{"compound": "slab of Si(100)-(2×1) with each dimer atom capped by one Cl and 6.8 caps per nm² subsequently exchanged for F", "system": "recoil ejection of SiF from the surface, kick along the outward normal to the group SiF as a whole, which has 3 Si-Si bonds to the surface and whose Si lies 1.51 Å below the highest atom, 1.18 nm² cell at 0 K, one trajectory after a recoil of 8.553 eV", "method": "r²SCAN molecular dynamics", "atomic-sphere magnetic moment of the SiF group at t = 101.88 fs [μB]": 0.16, "atomic-sphere magnetic moment of the SiF group at t = 124.66 fs [μB]": 0.20}